First-principles data

Formula; Space group; Case; Method; Result
Nb₂Ir₃Ru₃; P6̄m2; superlattice, 1/1 stacking; PBEsol; theoretical bandgap energy 0.0 eV
Rb₂AgAuC₄; Pmmm; superlattice, 1/1 stacking; HSE06; me* 0.46 m_0